Calculated properties

Calculations on the band of the C-C stretch of CH3 bonded to C (mixed with the C-C stretch of CH bonded to two C and Ru; the higher in wavenumber of 2 such; one mode per cell) at the reacting site after the step O-H* + Ru(EtCp)(dmpd) → O-Ru(dmpd)* + EtCpH (dmpd = 2,4-dimethylpentadienyl) on hydroxylated α-cristobalite SiO₂(101) (single silanols, 4.9 OH/nm²) (1.6 nm² cell) with r²SCAN+rVV10 (remark: the product may have lower forms) yield a bond length averaged over the stretching bonds of 1.503 angstrom, a k∥ (Cartesian, interatomic, along the bond) of 19.8 eV/Å² and a weight of the assigned motion in the band of 44 %.